monoclinic Rh4SiSb3 [Pm, no. 6] | r²SCAN | EFG Vzz (Si): 4.61 ×10²¹ V/m² | EFG asymmetry parameter η at the Si site: 0.48